r2SCAN predicts that orthorhombic LaNb$_{3}$Ga$_{2}$B$_{4}$ [Pmmm] has a magnetization M of 0.0 Bohr magnetons per atom. r2SCAN predicts that tetragonal MnFe$_{3}$PtB$_{4}$ [P4$_{2}$mc] has a compression modulus of 229 GPa. r2SCAN gives the (110) surface of AcBiThO6 [Imm2] (remark: perhaps lowered by a distortion) a γ$_{surf}$ of 0.4 J m⁻². r2SCAN+rVV10 predicts that orthorhombic Zn$_{2}$PdIrS$_{5}$ [Cmcm] has a magnetization M of 0.0 Bohr magnetons per atom. r2SCAN+rVV10 predicts that monoclinic Ta$_{3}$SiBi$_{2}$ [Cm] has a mass density of 11.87 g/cm³, an energy relative to the most stable decomposition products of 91 meV/atom, a crystal binding energy relative to isolated atoms of 6.06 eV/atom and an electronic DOS g(E$_{F}$) of 0.48 per eV per atom. r2SCAN predicts that CuPt-ordered InGaP2 [R3m] has a magnetization M of 0.0 Bohr magnetons per atom. r2SCAN predicts that trigonal Ta$_{3}$N$_{2}$ [P$\bar{3}$1m] has an E$_{f}$ of -1.1 eV/atom. r2SCAN gives orthorhombic Y$_{2}$ZrO$_{5}$ [Pnma] an average volume per atom of 12 Å³/atom.